{"compound": "tetragonal Ag2InAlTe4", "space_group": "No. 82", "method": "strained cells' stresses (r²SCAN+rVV10)", "longitudinal modulus, as AMSET was given it [GPa]": 67}
{"compound": "rhombohedral Rb2Na2Sn2Sb2BrCl", "space_group": "No. 160", "system": "temperature: 600, bands: hse06, carriers: electrons, doping: 19", "method": "strained cells' stresses (r²SCAN+rVV10)", "longitudinal modulus, as AMSET was given it [GPa]": 42}